First-principles data

We ran DFT-r2SCAN on HfZr2N4 (I-42d) and found that its bulk elastic modulus is 202 GPa.

When L21 Co2ZrAl is calculated with DFT-r2SCAN, the bulk elastic modulus is 150 GPa.